Simulation summary

When interstitial Zn in Ga3AlP4 in P-43m (an ordered alloy) is calculated with HSE, the d_min(Zn–P), q = +2 is 2.39 Å.
We ran DD-RSH-CAM on Znᵢ in ordered Ga₀.₂₅Al₀.₇₅P in P4̄3m (an ordered alloy) (remark: the guest may have taken a host atom's site) and found that its d_min(Zn–P), q = 0 is 2.26 Å.